| Crystal | Space group | System | Theory | Remark | Electron effective mass [m_e] |
|---|---|---|---|---|---|
| C6H2B2Cl2Se4 | P-1 | at 2 GPa | DFT (LDA) | - | 1.10 |
| hexagonal Li2NbVTe4 | P-6m2, no. 187 | - | DFT-HSE06 | - | 0.58 |
| B-Ta2O5 | C2/c | -1.5% uniaxial strain along [100] | DFT-HSE06 | - | 1.54 |
| rhombohedral LaBr3 | R-3, no. 148 | - | HSE12 | - | 1.86 |
| GaAlSTeSe | P1 | - | DFT-PBEsol | - | 0.26 |
| stannite Cu2CdSiTe4 | I-42m, no. 121 | (110) in-plane biaxial strain of +1.2% | DFT-r2SCAN | doubtful | 0.21 |
| monoclinic Sn2H2Cl4 | P21/c, no. 14 | - | r2SCAN+rVV10 | doubtful | 1.55 |
| rhombohedral SnSi5C6 | R3, no. 146 | uniaxially strained by -3% along [0001], zero transverse strain | DFT-r2SCAN | doubtful | 0.33 |
| triclinic C16H16N2S4 | P-1, no. 2 | - | r2SCAN+D3(BJ)-ATM | doubtful | 4.19 |
| cubic LiLuNiGe | F-43m, no. 216 | keeping the LiLuNiSi lattice | DFT-r2SCAN | - | 0.54 |
| tetragonal CaMgSi2P4 | I-4, no. 82 | - | EV93 | - | 0.37 |
| monoclinic Li4Hf2Se5S | Pm, no. 6 | - | DFT-PBEsol | - | 0.55 |
| tetragonal perovskite SrZrO3 | - | under an applied pressure of 12 GPa | GLLB-SC | - | 0.77 |
| AuAlS2 | P42/m | - | mBJ | - | 0.77 |
| ZnWO4 | I41/a | - | DFT-r2SCAN | - | 0.93 |
| orthorhombic BAlN2 | Pca21, no. 29 | (001) in-plane biaxial strain of +3% | DFT-PBEsol | - | 0.65 |